First-principles data

We ran r²SCAN+U on the (112) surface of CsTlMnCl4 (P4/nmm) and found that its surface energy per unit area is 0.2 J m-2. We ran DFT-PBEsol on the (131) surface of BaCuSn2 (Cmcm) and found that its surface energy per unit area is 0.6 J m-2. When Hf6C5 (C2/m) is calculated with DFT (r2SCAN), the intrinsic resistivity at 300 K is 17 μΩ-cm. We ran r²SCAN+rVV10 on Nb3SBr6Cl (Cm) and found that its shear modulus μ is 19 GPa and its modulus of elasticity is 49 GPa. We ran HSE06+D3 on Mg2Ga2SeS4 (P-3m1) and found that its formation energy from the elements is -1.2 eV atom⁻¹. When BaIn2Te2S2 (Cccm) is calculated with r²SCAN's bands fitted to HSE06's (with spin-orbit coupling), the band gap used in the calculation (HSE06 with spin-orbit coupling) is 2.44 eV. When Mg4ZnO5 (I4/m) is calculated with vdW-DF3-opt2, the formation energy from the elements is -2.6 eV atom⁻¹. When Ni6AlTe2 (I4mm) is calculated with r²SCAN+rVV10, the bulk modulus is 131 GPa.